Pu(NO2)3 in R3m, No. 160 was studied in r²SCAN shifted to the HSE06 gap, where its onset of direct absorption at 1 per μm equals 3.18 eV, its computed onset above band gap equals 0.04 eV, its onset of direct absorption at 10 per μm equals 3.91 eV, its direct absorption at 589 nm equals 0.00 per μm and its efficiency of an ideal solar cell 0.5 μm thick by direct absorption equals 2.6 %.

NaBC4O8 in Cmcm was studied in r²SCAN shifted to the HSE06 gap, where its onset of direct absorption at 1 per μm equals 5.54 eV, its computed onset above band gap equals 0.13 eV, its onset of direct absorption at 10 per μm equals 5.84 eV, its direct absorption at 589 nm equals 0.00 per μm and its efficiency of an ideal solar cell 0.5 μm thick by direct absorption equals 0.0 %.

Within r²SCAN shifted to the HSE06 gap, Rb2Sc2In2O7 in P-31m is found to have an onset of direct absorption at 1 per μm of 4.22 eV, a computed onset above band gap of 0.01 eV, an onset of direct absorption at 10 per μm of 4.66 eV, a direct absorption at 589 nm of 0.00 per μm and an efficiency of an ideal solar cell 0.5 μm thick by direct absorption of 0.0 %.

Within r²SCAN+U shifted to the HSE06 gap, LiNbO3-type FeScO3 is found to have an onset of direct absorption at 1 per μm of 4.08 eV, a computed onset above band gap of 0.10 eV, an onset of direct absorption at 10 per μm of 4.10 eV, a direct absorption at 589 nm of 0.00 per μm and an efficiency of an ideal solar cell 0.5 μm thick by direct absorption of 0.0 %.

Li2AgBiF6 in R3, No. 146 was studied in r²SCAN shifted to the HSE06 gap + spin-orbit coupling, where its onset of direct absorption at 1 per μm equals 4.83 eV, its computed onset above band gap equals 0.12 eV, its onset of direct absorption at 10 per μm equals 6.15 eV, its direct absorption at 589 nm equals 0.00 per μm and its efficiency of an ideal solar cell 0.5 μm thick by direct absorption equals 0.0 %.

Cu3Zn(P2O7)2 in P21/c, No. 14 was studied in r²SCAN shifted to the HSE06 gap, where its onset of direct absorption at 1 per μm equals 3.95 eV, its computed onset above band gap equals 0.02 eV, its onset of direct absorption at 10 per μm equals 4.40 eV, its direct absorption at 589 nm equals 0.00 per μm and its efficiency of an ideal solar cell 0.5 μm thick by direct absorption equals 0.0 %.

NaLi2CeI6 in R3, No. 146 was studied in r²SCAN+U shifted to the HSE06 gap, where its onset of direct absorption at 1 per μm equals 4.69 eV, its computed onset above band gap equals 0.57 eV, its onset of direct absorption at 10 per μm equals 5.61 eV, its direct absorption at 589 nm equals 0.00 per μm and its efficiency of an ideal solar cell 0.5 μm thick by direct absorption equals 0.0 %.

CaNb2O6 in C2/m, No. 12 was studied in r²SCAN shifted to the HSE06 gap, where its onset of direct absorption at 1 per μm equals 5.64 eV, its computed onset above band gap equals 0.37 eV, its onset of direct absorption at 10 per μm equals 5.91 eV, its direct absorption at 589 nm equals 0.00 per μm and its efficiency of an ideal solar cell 0.5 μm thick by direct absorption equals 0.0 %.

Cr(OH)3 in R-3, No. 148 was studied in r²SCAN+U shifted to the HSE06 gap, where its onset of direct absorption at 1 per μm equals 4.61 eV, its computed onset above band gap equals 0.21 eV, its onset of direct absorption at 10 per μm equals 5.31 eV, its direct absorption at 589 nm equals 0.00 per μm and its efficiency of an ideal solar cell 0.5 μm thick by direct absorption equals 0.0 %.

Within r²SCAN shifted to the HSE06 gap, Ag2ZnScF7 in Imm2, No. 44 is found to have an onset of direct absorption at 1 per μm of 5.11 eV, a computed onset above band gap of 1.14 eV, an onset of direct absorption at 10 per μm of 6.55 eV, a direct absorption at 589 nm of 0.00 per μm and an efficiency of an ideal solar cell 0.5 μm thick by direct absorption of 0.0 %.

Within r²SCAN shifted to the HSE06 gap, ScMo2O7F in P2/c, No. 13 is found to have an onset of direct absorption at 1 per μm of 4.53 eV, a computed onset above band gap of 0.57 eV, an onset of direct absorption at 10 per μm of 4.77 eV, a direct absorption at 589 nm of 0.00 per μm and an efficiency of an ideal solar cell 0.5 μm thick by direct absorption of 0.0 %.

BaCa2In6O12 in P-6, No. 174 was studied in r²SCAN shifted to the HSE06 gap, where its onset of direct absorption at 1 per μm equals 3.89 eV, its computed onset above band gap equals 0.28 eV, its onset of direct absorption at 10 per μm equals 4.62 eV, its direct absorption at 589 nm equals 0.00 per μm and its efficiency of an ideal solar cell 0.5 μm thick by direct absorption equals 0.2 %.